DFT results

We ran TASK on a single oxygen vacancy with an added NH unit near the amorphous SiO2/amorphous InGaZnO4 heterointerface (0.8 Å from interface 1 on the amorphous InGaZnO4 side) (remark: one site in one model; shallow levels aren't counted; includes a wider rearrangement of the stack) and found that its q(EF = E_VBM), a-InGaZnO4 is 2 e and its most stable charge state when EF lies at the CBM of a-InGaZnO4 is 0.00 e. We ran DFT-HSE06 on an O vacancy with added N near the interface of amorphous Al2O3 on amorphous InGaZnO4 (2.4 Å into the amorphous InGaZnO4 from interface 1) (remark: one site in one model; shallow levels aren't counted; a nearby site is lower; a lower state of another sort isn't counted; includes a wider rearrangement of the stack; its depth differs with its charge) and found that its q(EF = E_VBM), a-InGaZnO4 is 3 e and its most stable charge state when EF lies at the CBM of a-InGaZnO4 is -1 e.